Simulation summary

| compound | case | theory | V per cation [Å3] | lattice parameter ratio c/a |
|---|---|---|---|---|
| gallium and gadolinium co-doped AlN, hexagonal BN-like polymorph with planarity enforced, 8.33% and 8.33% of cation sites respectively | stress-free, one quasi-random Al40Ga4Gd4N48 cell | r²SCAN+rVV10 | 20.97 | 1.279 |